Simulation summary

crystal  symmetry  system  theory  remark  surface energy [J/m²]
IrLa2Ge2(0 0 1) slab  C2/m  -  r2SCAN+rVV10  -  1.01
In4Y2LaBa(0 0 1) slab  P4/mmm  differently terminated  PBE  -  0.69
Pd2CaBa2(11-20) slab  R-3  -  r2SCAN  -  0.55
Pd2CsSb2(1 0 5) slab  I4/mmm  -  r2SCAN+rVV10  perhaps lowered by a distortion  0.51
bismuth sulfochloride(01-15) slab  R-3m  -  r2SCAN+rVV10  perhaps lowered by a distortion  0.27
Pb7Ge2Te10(0001) slab  R-3m  -  r2SCAN  -  0.10
Ca2IrB  P-3m1  (11-20) surface  r2SCAN  -  1.10
LuBa2LiSi2(0 1 1) slab  Pmc2_1  -  r2SCAN+rVV10  may be polar  0.71